DFT results

| formula | symmetry | system | functional | net magnetization [μB per atom] |
|---|---|---|---|---|
| AuNiO2 | P6_3/mmc | - | GGA-PBEsol | 0.20 |
| WMo2ReSe8 | P-6m2 | +2% equibiaxial strain in (0001) | LDA | 0.03 |